Computed values

According to LAK on r2SCAN geometries, an O atom (bonded to 3 Ga at 1.82 to 1.87 Å) in non-crystalline In–Ga–Zn oxide with [In]:[Ga]:[Zn] = 1:1:4 (quenched structure 2, no defects) (remark: such values missed their lab check; a learned potential made the glass) has a ¹⁷O QCC (C_Q) of 5.04 MHz.